First-principles data

With PBEsol, we obtain for polar orthorhombic (Pca21) HfO2 ((111) film at +2% biaxial strain) (remark: not checked against measurements) a calculated band gap of 4.3 eV.

With PBEsol + Boltzmann transport with a constant mean free path, we obtain for tetragonal CsRh2As2 [I4/mmm] (DFT-r2SCAN optimised crystal structure) (remark: not checked against measurements) a transverse orbital magnetoresistance Δρ/ρ (averaged over three axes, with field times mean free path at 100 T nm) of 1.2 %, a transverse orbital magnetoresistance Δρ/ρ (averaged over three axes, with field times mean free path at 1000 T nm) of 37 %, a longitudinal orbital magnetoresistance Δρ/ρ (averaged over three axes, with field times mean free path at 100 T nm) of 0.20 % and a longitudinal orbital magnetoresistance Δρ/ρ (averaged over three axes, with field times mean free path at 1000 T nm) of 8.6 %.

With HSE06, we obtain for V_O near the a-ZrO2/a-Al2O3 interface (mixed Al/Zr coordination (3 Al, 1 Zr), 2.0 Å inside a-Al2O3 from interface 2) (remark: one site in one model; shallow levels aren't counted; includes a wider rearrangement of the stack; a lower structure may be missing) a stable charge with the Fermi level at the VBM of amorphous ZrO2 of 2 e and a stable charge with the Fermi level at the CBM of amorphous ZrO2 of 0.00 e.

With r2SCAN, we obtain for cubic ScCu4Sn [F-43m] (remark: the lattice has imaginary phonons at 295 K in one or more functionals) a lattice constant a of 7.041 Å.

With LAK on r²SCAN geometries, we obtain for amorphous In-Ga-Zn oxide (In:Ga:Zn = 1:1:2) (defect-free) (remark: such values missed their lab check, which had only other elements; a learned potential made the glass) a mean size of the quadrupole coupling C_Q of ¹¹⁵In (mean over 6 quenched samples) of 206 MHz, a mean size of the quadrupole coupling C_Q of ¹¹⁵In (lowest of 6 quenched samples) of 198 MHz, a mean size of the quadrupole coupling C_Q of ¹¹⁵In (highest of 6 quenched samples) of 222 MHz and a scatter (1σ) of the mean size of the quadrupole coupling C_Q of ¹¹⁵In (over 6 quenched samples) of 11 MHz.

With r²SCAN+rVV10, we obtain for Ta- and N-doped o-HfO2 (Pca2₁), Ta on 12.5% of cation sites and N on 6.25% of anion sites (stress-free, Hf28Ta4O60N4 SQS supercell, one configuration) (remark: not checked against measurements) a Hill bulk modulus of 234 GPa and a Hill shear modulus of 122 GPa.

With PBE0-D3(BJ)//ωB97X-D3(BJ), we obtain for the gas-phase dissociative electron attachment e⁻ + IrMe(CO)3 → Ir(CO)3⁻ + CH3 (remark: not checked against measurements) a thermochemical threshold energy at 0 K of 0.15 eV.

With harmonic transition-state theory on r²SCAN+rVV10//rev-vdW-DF2, we obtain for CHNH2_ad → CHNH_ad + H_ad on TiSi2(021) (C49 phase, Si termination, axes b > c > a) (remark: the same calculation in rev-vdW-DF2 missed its lab check on barriers; the surface itself rearranges) a log10 of the forward rate constant in s⁻¹ (200 °C) of 4.5, a log10 of the forward rate constant in s⁻¹ (300 °C) of 6.0, a log10 of the forward rate constant in s⁻¹ (400 °C) of 7.0 and a log10 of the backward rate constant in s⁻¹ (300 °C, per site at unit coverages) of 2.0.

With PBEsol, we obtain for RhSi [Pnma] (remark: not checked against measurements) an electron-phonon coupling constant λ of 0.314, a transport electron-phonon coupling constant λ_tr (along a) of 0.369, a transport electron-phonon coupling constant λ_tr (along b) of 0.299, a transport electron-phonon coupling constant λ_tr (along c) of 0.336 and a logarithmic average phonon energy ω_log of 14.7 meV.

With r2SCAN, we obtain for wurtzite-structure GaN containing 8.33 at.% lithium and 8.33 at.% phosphorus relative to total cations (stress-free, Ga40Li4P4N48 SQS supercell, one configuration) (remark: not checked against measurements) a lattice constant a of 3.166 Å and a lattice constant c of 5.165 Å.

Calculations on a t-Hf0.5Zr0.5O2 (101) slab in vacuum (P42/nmc, 8 cation layers) (Miller indices referred to a 3.6 × 3.6 × 5.2 Å cell, alternating Hf and Zr planes, 4 H2O adsorbed per 45 Å² cell on each surface) with r²SCAN+rVV10 (remark: not checked against measurements) yield a mean cation Bader charge in cation layer 1 (counted from the surface, mean of both faces) of 2.68 e, a mean cation Bader charge in cation layer 2 (counted from the surface, mean of both faces) of 2.68 e, a mean cation Bader charge in cation layer 3 (counted from the surface, mean of both faces) of 2.68 e and a mean cation Bader charge in cation layer 4 (counted from the surface, mean of both faces) of 2.68 e.

Calculations on thermal ALD of Mo3Si on Si-terminated Mo3Si(110) from Mo((CH3)3CN)2(N(CH3)2)2, then Si2H6 (doses: 10 Pa for 2 s then 100 Pa for 10 s, with 5 s purges) with a mean-field microkinetic model on optB88-vdW//rev-vdW-DF2 (worse than guessing on published processes) (remark: this model missed its lab check; growth from the precursor alone may be false; the model has no sink for the precursor's carbon, so any that stays limits growth; saturation is unsure, as dense layers rebuild the surface; no growth of Mo3Si, with solid Si3N4 favoured; that may be false, as this functional puts deposition too far uphill) yield a net Mo growth per cycle (100 °C) of 0.00 atoms/nm², a net Si growth per cycle (100 °C) of 0.00 atoms/nm², a net Mo growth per cycle (200 °C) of 0.00 atoms/nm² and a net Si growth per cycle (200 °C) of 0.00 atoms/nm².

Calculations on an O atom (bonded to 1 Ga and 2 Zn; 3.55 Å from the defect) at interstitial H (charge +1; as a hydroxyl; nearest metals Ga at 2.3 Å, Zn at 2.6 Å, In at 2.6 Å, Zn at 3.1 Å and Zn at 3.4 Å) in InGaZnO4 (amorphous, low density, 5.24 g/cm³) with LAK on r²SCAN geometries (remark: such values missed their lab check; a learned potential made the glass) yield a quadrupole coupling C_Q of ¹⁷O of 4.68 MHz.

Calculations on the N_O defect in a-In-Ga-Zn-O with a cation ratio of In:Ga:Zn = 3:1:1 (original O coordination: 1 Ga at 1.86 Å, 1 Zn at 2.06 Å, 2 In at 2.34 and 2.48 Å, electron chemical potential at the CBM, referred to half a molecule each of N2 and O2) with HISS (remark: a learned potential made the glass; not checked against measurements, and a related check on crystals missed; a single hole may be bound too weakly; one site in one model) yield a formation energy (charge 0) of 4.76 eV.

Calculations on a free-standing 1.79 nm thick (110) film of W [Im-3m] (8 atomic layers) with RPBE on rescaled r²SCAN geometries (remark: not checked against measurements) yield an excess energy over the bulk crystal (0 K) of 0.350 eV/atom and an excess energy per nominal surface area (0 K) of 3.10 J/m².

Calculations on C on O's site in monoclinic ZrO2 [P21/c] (charge +2, spin 1, on the O site with 3 Zr at a mean 2.09 Å, about C1 symmetry, nucleus: O with 1 C at 1.32 Å and 2 Zr at 2.19 to 2.23 Å, 1.32 Å from the atom with the most spin) with r²SCAN on HSE06 geometries (remark: this charge is never the stable one; the ground state is unsure; in a test radical the isotropic part was over 25% off the all-electron value) yield an isotropic ¹⁷O hyperfine coupling a of -23.3 MHz and an axial ¹⁷O hyperfine coupling b (A∥ = a + 2b) of 10.2 MHz.

With r²SCAN+rVV10, we obtain for the band of the O-H stretch of hydrogen-bonded OH bonded to Si (one mode per cell) on amorphous SiO2 with 2.1 OSiMe3/nm² and 2.1 OH/nm² (lateral cell size 1.5 nm²) (remark: such values missed their lab check in r2SCAN+rVV10; one small patch, and a learned potential made the glass; rough for a hydrogen-bonded group) an anharmonic wavenumber (Morse estimate) of 3274 cm-1.

Calculations on gaseous Ru(C6H6)(cod) (name: (benzene)(1,5-cyclooctadiene)ruthenium) with PBE0-D3(BJ)//ωB97X-D3(BJ) (remark: not checked against measurements) yield a vertical ionization energy of 6.67 eV and an adiabatic ionization energy of 6.11 eV.

With rev-vdW-DF2//r²SCAN+rVV10, we obtain for the reaction NH3(g) → NH2* + H* (dissociative adsorption) at facing atoms of two dimer rows (bare Si and bare Si) on bare Si(001)-2×1 (periodic cell with a 2.36 nm² cross section) (remark: not checked against measurements) an adsorption energy before reaction (negative if bound) of -1.50 eV.

With r²SCAN+rVV10//rev-vdW-DF2, we obtain for the reaction CH3C(C)CC(CH)CH3* → CH3C(C)CCCH3* + CH* on Ru(10-11) (remark: the same calculation in rev-vdW-DF2 missed its lab check) an activation barrier from the adsorbed reactant of 0.65 eV.

Calculations on H-atom loss on electron ionization of gaseous IrH2F2 (products: IrHF2⁺ + H + 2 e⁻) with B2GP-PLYP-D3(BJ)//ωB97X-D3(BJ) (remark: not checked against measurements) yield a thermochemical threshold energy at 0 K of 12.92 eV.

Calculations on CH3NCH2(a) → CH2NCH2(a) + H(a) on CoAl(110)-Al/Co with rev-vdW-DF2 (remark: this method missed its lab check) yield an activation barrier from the adsorbed reactant of 0.74 eV and an energy of the transition state relative to the gas-phase reactant of -1.26 eV.

With DD-RSH-CAM, we obtain for interstitial H in Si2CN4 [Aea2] a distance from the H atom to its nearest neighbour, N (charge +1) of 1.01 Å and a distance from the H atom to its nearest neighbour, C (charge -1) of 1.10 Å.

With r²SCAN with semicore states, we obtain for an O atom (bonded to 1 Ga and 3 Zn at 1.88 to 2.11 Å) in amorphous InGaZnO_x (In/Ga/Zn molar ratio 2/1/1) (quenched structure 7, no defects) (remark: such values missed their lab check; a learned potential made the glass) a quadrupole coupling C_Q of ¹⁷O of 2.82 MHz.

With a collision-limit estimate on CCSD(T)//PBE0-D3(BJ), we obtain for the gas-phase reaction SnMe4 → SnMe3 + Me (remark: not checked against measurements) a log10 of an upper bound on the high-pressure rate constant in s⁻¹ (200 °C) of -13.7, a log10 of an upper bound on the high-pressure rate constant in s⁻¹ (300 °C) of -8.1 and a log10 of an upper bound on the high-pressure rate constant in s⁻¹ (400 °C) of -4.1.

With DD-r²SCAN, we obtain for a vacancy on the magnesium sublattice complexed with a lithium atom occupying a magnesium lattice site (VMg–LiMg) in cubic MgO [Fm-3m] (energetically preferred configuration in each charge state) (remark: the supercell may bias an open shell's anisotropy; not checked against measurements) a lowest principal value of the elastic dipole (positive if it expands the crystal) (charge 0) of -2.0 eV, a middle principal value of the elastic dipole (positive if it expands the crystal) (charge 0) of 6.8 eV and a highest principal value of the elastic dipole (positive if it expands the crystal) (charge 0) of 9.3 eV.

Calculations on the gas-phase reaction SiH3(NHiPr) → SiH2 + iPrNH2 with transition-state theory on CCSD(T)//PBE0-D3(BJ) (remark: not checked against measurements) yield a log10 of the high-pressure rate constant in s⁻¹ (200 °C) of -18.9, a log10 of the high-pressure rate constant in s⁻¹ (300 °C) of -13.3 and a log10 of the high-pressure rate constant in s⁻¹ (400 °C) of -9.4.

Calculations on the gas-phase reaction Ti(OtBu)4 → Ti(OH)(OtBu)3 + Me2C=CH2 with ωB97M-V//PBE0-D3(BJ) (remark: not checked against measurements) yield an activation enthalpy at 298 K (one step) of 221.8 kJ/mol, a Gibbs energy of activation at 298 K and 1 bar (one step) of 220 kJ/mol, a Gibbs energy of activation at 500 K and 1 bar (one step) of 218 kJ/mol and a Gibbs energy of activation at 700 K and 1 bar (one step) of 216 kJ/mol.

Calculations on GaEt3 adsorbed on hydroxylated β-Ga2O3(010), with 5.8 terminal OH and 5.8 bridging OH per nm² (molecular adsorption, coverage 0.73 nm⁻²) with ωB97M-V//r²SCAN+rVV10 (remark: not checked against measurements) yield an adsorption energy (negative if bound) of -1.32 eV.

Calculations on the second transition state in the aqueous cleavage of the Si-O bond of Si(CH3)(OH)2-OSiH3 (a cluster model of a low-k organosilicate) by HF2⁻ with NH4⁺ (3 further explicit waters, etchant at 1 mol/L, its parts already together, associative path; at this point: Si-O breaks and H transfer) with B3LYP-D4/C-PCM yield a Si-O distance (bond to the leaving group) of 2.349 Å and a magnitude of the imaginary frequency of 114 cm-1.

With LAK + defect scattering theory, we obtain for off-center substitutional H at the Ni site in trigonal Ni2Al3 [P-3m1] (remark: not checked against measurements) a residual resistivity in the dilute limit (averaged over directions) of 11.6 μΩ cm per at.%.

With r2SCAN, we obtain for hexagonal TaReSi [P-62m] a lattice constant a of 6.830 Å and a lattice constant c of 3.283 Å.